Simulation summary

Within vdW-DF2, rhombohedral ScInS2 [R3m, rhombohedral] (at a pressure of 3 GPa) is found to have a V/N of 23.5 Å³ per atom.
Within r²SCAN, cubic CsRbNaYCl6 [F-43m, cubic] ((001) in-plane biaxial strain of -0.8%) (remark: doubtful) is found to have a directionally averaged hole effective mass (harmonic mean) of 1.755 m0.
triclinic SrSbVO5 [P-1, triclinic] ((100) in-plane biaxial strain of -1%) was studied in HSE06, where its first-shell V bond distance (max.) equals 1.753 Å and its perpendicular strain ε_⊥ along the (100) normal equals 0.407 %.
monoclinic CdHgZn2S3Se [Cm, monoclinic] was studied in HSE06, where its a equals 14.98 Å, its lattice parameter b equals 4.042 Å, its unit cell dimension c equals 7.031 Å, its calculated density equals 5.458 g/cm^3, its nearest-neighbor distance averaged over all atoms equals 2.418 Å and its angle β between the conventional lattice vectors a and c equals 117.8 degrees.
Within MACE-MPA-0 (machine-learned potential), rhombohedral Sc2NiAl3 [R-3m, rhombohedral] is found to have a lowest zone-center optical phonon frequency (negative if imaginary) of 93.70 cm⁻¹.
Within SG4, PbCd5Se4Te2 [P3m1] is found to have a formation enthalpy of -0.40 eV per atom.
Within HSEsol, tetragonal PtLi8 [I4/mmm, tetragonal] is found to have a computed E_g of 0.00 eV.
Within B3LYP, Rb4HgP2 [R-3m] is found to have a computed E_g of 1.78 eV.